Calculated properties

We ran r²SCAN+rVV10 on (Sr, Zr) co-doped layered hexagonal AlN with 8.33% Sr and 8.33% Zr on the cation sites, layers held flat (stress-free, one quasi-random Al40Sr4Zr4N48 cell) and found that its effective coordination number around N is 4.0 and its mean bond distance of N to its bonded neighbours is 1.969 Å.

When the reaction Si-O + HCl → Si-Cl + H-O of one molecule with one Si-O bond in borosilicate glass with four B to 15 Si (modelled as Si30B8O72) (at one 1.62 Å bond picked as typical, with the attacked Si bonded to 4 O, and the leaving O to 2 Si at an angle of 151° to the bond) is calculated with r²SCAN on r²SCAN+rVV10 geometries (remark: not checked against measurements; the glass is a bond-switching model), the E(pre-reaction complex) − E(empty glass) − E(free molecule) is -0.23 eV.

When a Ga atom (bonded to 5 O; 3.84 Å from the defect) at an O vacancy holding one H (charge +1; as H on metal; the missing O was bonded to 2 Ga and 1 Zn; nearest metals Ga at 1.6 Å, Zn at 2.3 Å, Ga at 2.8 Å, Ga at 2.8 Å and Ga at 3.2 Å) in amorphous oxide of Ga and Zn in the atomic ratio 5:1 is calculated with r2SCAN (remark: such values missed their lab check; a learned potential made the glass), the ⁷¹Ga NMR quadrupolar coupling parameter C_Q is -11.1 MHz and the EFG asymmetry parameter η is 0.33.

When gaseous ZrCl(NH2)3 (name: triamidochlorozirconium) is calculated with G0W0@ωB97X-D3(BJ)//ωB97X-D3(BJ) (remark: not checked against measurements), the ionisation energy of occupied level 7, counted from the highest, degenerate levels grouped is 23.5 eV, the ionisation energy of occupied level 8, counted from the highest, degenerate levels grouped is 25.8 eV and the ionisation energy of occupied level 9, counted from the highest, degenerate levels grouped is 37.0 eV.

When Ge on Zr's site next to Y on Zr's site in monoclinic ZrO2 (P21/c) (charge -1) is calculated with r2SCAN, the average Bader charge of 2 O atoms 3.1 Å from the defect center is -1.33 e, the Bader charge of one Zr atom 3.1 Å from the defect center is 2.66 e, the average Bader charge of 2 O atoms 3.4 Å from the defect center is -1.31 e, the average Bader charge of 2 O atoms 3.9 Å from the defect center is -1.35 e, the Bader charge of one O atom 4.2 Å from the defect center is -1.37 e and the Bader charge of one Zr atom 4.7 Å from the defect center is 2.66 e.

When an ordered monolayer of the thiol C18H38S (R-SH → RS* + H*, R = octadecyl, H* on a surface anion) on clean β-Ga2O3(010) (4.37 molecules per nm², 3 per cell) is calculated with rev-vdW-DF2 (remark: this kind of calculation missed its lab check; such changes were mostly too negative), the ΔΦ (vacuum level shift, no band bending) is -1.60 eV.

We ran optB86b-vdW on r²SCAN geometries on vacancy-mediated beryllium diffusion in cubic Al1 Mo3 (Pm-3n) (starting from Be on Mo's site and a vacancy of Mo, whose lowest pair has Be moved to Al's site) (remark: the same calculation in r2SCAN missed its lab check; an upper bound) and found that its activation energy for diffusion with a frozen-in vacancy concentration is 1.98 eV.

We ran HSE06 on r²SCAN geometries on an O atom (bonded to 2 In and 1 Ga; 3.80 Å from the defect) at an O vacancy holding one H (charge +1; as H on metal; the missing O was bonded to 3 Ga; nearest metals Ga at 1.7 Å, Ga at 2.0 Å, Ga at 2.3 Å, Ga at 3.3 Å and In at 3.5 Å) in amorphous oxide of In and Ga in the atomic ratio 1:1 (remark: such values missed their lab check; a learned potential made the glass) and found that its ¹⁷O NMR quadrupolar coupling parameter C_Q is 5.21 MHz.